Computed values

## amorphous InGaZnO4 of low density (5.53 g/cm³), Ga atom (bonded to 5 O at 1.85 to 2.23 Å), defect-free, quenched sample 8
r²SCAN results
remark: such values missed their lab check; a learned potential made the glass
quadrupole coupling C_Q of ⁷¹Ga: -14.7 MHz
field-gradient asymmetry η: 0.16